Compound; Case; Theory; Remark; Result
P-4m2 phase of GaAlAs₂ with cadmium substituted for 3.12% of its gallium atoms (3.4×10²⁰ dopants per cm³); ordered alloy, periodic array of neutral dopants, at the undoped r2SCAN lattice, no spin-orbit coupling; TASK on r2SCAN geometries; not checked against measurements; "VBM shift upon doping, with host-core alignment 0.093 eV; unfolded weight at the valence band edge Ev 86 %; Cd contribution to the valence band maximum 3.5 %; shift of the conduction band minimum on doping, referenced to the host atomic cores 0.047 eV; band-unfolding weight of the CBM state 96 %; cadmium character of the conduction band edge 0.3 %"
bare Co(0001); "C atom (bonded to 3 H and C; 3.8 Å above the adsorbate-free surface's top heavy atom) of intact adsorbed AlEt3, coverage 1.19 per nm²"; RPBE ΔSCF on r2SCAN+rVV10 geometries; "its lab check passed, but had no case like this; partly dissociated, with a bond stretched by over 18%; at best metastable, as a reacted form is lower; the hole is probably overscreened in this small cell"; binding energy of the C 1s photoemission line (zero at the Fermi level, calibrated using one measured line) 284.48 eV